Calculations on the Hf-O bond-breaking reaction in aqueous etching of Hf silicate by the F⁻ ion (cluster model Hf(OH)3-OSi(OH)3) (3 additional explicit H₂O, etchant at 1 mol L⁻¹, path starting with binding of the new group at the metal center) with ωB97M-V/SMD//B3LYP-D4 (remark: this method missed its lab check; includes the metal's uptake of water; the metal may hold too few waters; forms with a further bridge, which can be much lower, were left out) yield an electronic energy of the product complex relative to the isolated reactants of -142.1 kJ/mol.
With ωB97M-V/SMD//B3LYP-D4, we obtain for the breaking of the silicon-silicon bond in Si(OH)3-SiH3 (a molecular model of silicon) by the NH2O⁻ ion in water (associative pathway, 3 additional explicit waters, etchant concentration 1 mol/L) (remark: this method missed its lab check) an electronic energy of the product complex relative to the isolated reactants of -181.5 kJ/mol.
With ωB97M-V/SMD//B3LYP-D4, we obtain for the aqueous cleavage of the Si-Si bond of SiH2(OH)-SiH2BH3⁻ (a cluster model of boron-doped silicon) by OH⁻ (associative pathway, 3 additional explicit waters, etchant concentration 1 mol/L) (remark: this method missed its lab check; continuum solvation is poor at so high a charge) an electronic energy of the product complex relative to the isolated reactants of -171.4 kJ/mol.
With ωB97M-V/SMD//B3LYP-D4, we obtain for Si–Si bond cleavage in the SiGe cluster model SiH2(OH)-Si(GeH3)3 by F⁻ in aqueous solution (associative pathway, 3 additional explicit waters, etchant concentration 1 mol/L) (remark: this method missed its lab check) an electronic energy of the product complex relative to the isolated reactants of -119.5 kJ/mol.
Calculations on aqueous-phase Si–Ge bond scission by OH⁻ in the Si(OSiH3)2(GeH3)-GeH3 model cluster for SiGe under native oxide (associative pathway, 3 additional explicit waters, etchant concentration 1 mol/L) with ωB97M-V/SMD//B3LYP-D4 (remark: this method missed its lab check) yield an electronic energy of the product complex relative to the isolated reactants of -177.2 kJ/mol.
Calculations on the aqueous cleavage of the Si-O bond of Si(OH)3-OHf(OH)3 (a cluster model of a silicate of Hf) by OH⁻ (3 further explicit waters, etchant at 1 mol/L, associative path) with ωB97M-V/SMD//B3LYP-D4 (remark: this method missed its lab check; includes the metal's uptake of water; the metal may hold too few waters; forms with a further bridge, which can be much lower, were left out) yield an electronic energy of the product complex relative to the isolated reactants of -161.0 kJ/mol.
With ωB97M-V/SMD//B3LYP-D4, we obtain for the Si–H cleavage reaction of Si(OH)3-H with OH⁻ in water (associative pathway, 3 additional explicit waters, etchant concentration 1 mol/L) (remark: this method missed its lab check) an electronic energy of the product complex relative to the isolated reactants of -136.8 kJ/mol.
With ωB97M-V/SMD//B3LYP-D4, we obtain for the etch reaction of SiH(SiH3)2-SiH3 with NH4⁺/F⁻ (silicon cluster model, Si-Si bond breaking, aqueous) (extra explicit H2O: 3, etchant: 1 mol/L, preassociated, mechanism: associative) (remark: this method missed its lab check) an electronic energy of the product complex relative to the isolated reactants of -71.1 kJ/mol.
With ωB97M-V/SMD//B3LYP-D4, we obtain for the aqueous cleavage of the Ge-O bond of Ge(OH)F2-OGe(OH)3 (a cluster model of GeO2) by OH⁻ (3 further explicit waters, etchant at 1 mol/L, associative path) (remark: this method missed its lab check) an electronic energy of the product complex relative to the isolated reactants of -189.4 kJ/mol.
Calculations on aqueous-phase Si–O bond scission in the SiO2 cluster model Si(OSiH3)2(OH)-OSiH3 by HF in the presence of acetic acid (extra explicit H2O: 3, etchant: 1 mol/L, preassociated, mechanism: associative) with ωB97M-V/SMD//B3LYP-D4 (remark: this method missed its lab check) yield an electronic energy of the product complex relative to the isolated reactants of -51.9 kJ/mol.
With ωB97M-V/SMD//B3LYP-D4, we obtain for the aqueous cleavage of the Si-Si bond of Si(OSiH3)3-SiH3 (a cluster model of silicon under its native oxide) by HF (associative pathway, 3 additional explicit waters, etchant concentration 1 mol/L) (remark: this method missed its lab check) an electronic energy of the product complex relative to the isolated reactants of -152.1 kJ/mol.
With ωB97M-V/SMD//B3LYP-D4, we obtain for the reaction of the F⁻ anion with Ge(SiH3)(OH)2–SiH3 (model compound for SiGe) that cleaves the Ge–Si linkage in water (associative pathway, 4 additional explicit waters, etchant concentration 1 mol/L) (remark: this method missed its lab check) an electronic energy of the product complex relative to the isolated reactants of -62.8 kJ/mol.
With ωB97M-V/SMD//B3LYP-D4, we obtain for the aqueous Ge(OH)3-F + H2O reaction (Ge-F cleavage) (3 additional explicit water molecules, pure water, associative mechanism) (remark: this method missed its lab check) an electronic energy of the product complex relative to the isolated reactants of -32.3 kJ/mol.
Calculations on Si–O bond cleavage in Si(OH)3-OSiH3 (a cluster model of SiO2) by HF in aqueous solution (associative pathway, 2 additional explicit waters, etchant concentration 1 mol/L) with ωB97M-V/SMD//B3LYP-D4 (remark: this method missed its lab check) yield an electronic energy of the product complex relative to the isolated reactants of -51.3 kJ/mol.
Calculations on the cleavage of the Si–N bond in the silicon nitride model cluster Si(OH)3-NHSiH3 by aqueous OH⁻ in the presence of N(CH3)4⁺ (extra explicit H2O: 3, etchant: 1 mol/L, preassociated, mechanism: associative) with ωB97M-V/SMD//B3LYP-D4 (remark: this method missed its lab check) yield an electronic energy of the product complex relative to the isolated reactants of -111.0 kJ/mol.
Calculations on the aqueous cleavage of the Si-O bond of Si-OH at a corner of the cage Si4O6, whose other corners bear H (a cluster model of SiO2) by H3PO4 (3 further explicit waters, etchant at 1 mol/L, associative path) with ωB97M-V/SMD//B3LYP-D4 (remark: this method missed its lab check) yield an electronic energy of the product complex relative to the isolated reactants of -23.4 kJ/mol.
Calculations on the breaking of the Ga-P bond in a cluster model of GaP, Ga(OH)2(H2O)-PH2, on reaction with HF2⁻ in the aqueous phase (3 additional explicit H₂O, etchant at 1 mol L⁻¹, path starting with binding of the new group at the metal center) with ωB97M-V/SMD//B3LYP-D4 (remark: this method missed its lab check; includes the metal's uptake of water; the metal may hold too few waters) yield an electronic energy of the product complex relative to the isolated reactants of -106.3 kJ/mol.
With ωB97M-V/SMD//B3LYP-D4, we obtain for the Si–H cleavage reaction of Si(OH)F2-H with OH⁻ in water (associative pathway, 3 additional explicit waters, etchant concentration 1 mol/L) (remark: this method missed its lab check) an electronic energy of the product complex relative to the isolated reactants of -192.9 kJ/mol.
With ωB97M-V/SMD//B3LYP-D4, we obtain for the aqueous cleavage of the Ti-O bond of Ti(OH)3-OTi(OH)3 (a cluster model of TiO2) by HCl (3 further explicit waters, etchant at 1 mol/L, its parts already together, a path on which the metal first binds the new group) (remark: this method missed its lab check; includes the metal's uptake of water; the metal may hold too few waters; forms with a further bridge, which can be much lower, were left out) an electronic energy of the product complex relative to the isolated reactants of -48.3 kJ/mol.
With ωB97M-V/SMD//B3LYP-D4, we obtain for the rupture of the silicon-silicon bond in SiH(OSiH3)2-SiH3 (a molecular model of native oxide on Si) on attack by the OH⁻ ion in water (associative pathway, 3 additional explicit waters, etchant concentration 1 mol/L) (remark: this method missed its lab check) an electronic energy of the product complex relative to the isolated reactants of -196.6 kJ/mol.
Calculations on aqueous-phase HF2⁻ attack cleaving the Zr–N linkage of the ZrF3-NHZr(OH)3 cluster representing an oxidized zirconium nitride surface (3 additional explicit H₂O, etchant at 1 mol L⁻¹, path starting with binding of the new group at the metal center) with ωB97M-V/SMD//B3LYP-D4 (remark: this method missed its lab check; includes the metal's uptake of water; the metal may hold too few waters; forms with a further bridge, which can be much lower, were left out) yield an electronic energy of the product complex relative to the isolated reactants of -392.1 kJ/mol.
Calculations on the aqueous reaction Si(NH2)3-N(SiH3)2 + HF + HCl (Si–N cleavage, silicon nitride cluster model) (extra explicit H2O: 3, etchant: 1 mol/L, preassociated, mechanism: associative) with ωB97M-V/SMD//B3LYP-D4 (remark: this method missed its lab check) yield an electronic energy of the product complex relative to the isolated reactants of -280.6 kJ/mol.
With ωB97M-V/SMD//B3LYP-D4, we obtain for the aqueous cleavage of the Si-N bond of Si(NH2)2F-NHSiH3 (a cluster model of silicon nitride) by HO2⁻ (keeping its O-O bond) (associative pathway, 3 additional explicit waters, etchant concentration 1 mol/L) (remark: this method missed its lab check) an electronic energy of the product complex relative to the isolated reactants of -104.8 kJ/mol.
Calculations on Ge–O bond cleavage in GeCl3-OGeH3 (a cluster model of GeO2) by H3PO4 in aqueous solution (associative pathway, 3 additional explicit waters, etchant concentration 1 mol/L) with ωB97M-V/SMD//B3LYP-D4 (remark: this method missed its lab check) yield an electronic energy of the product complex relative to the isolated reactants of -35.0 kJ/mol.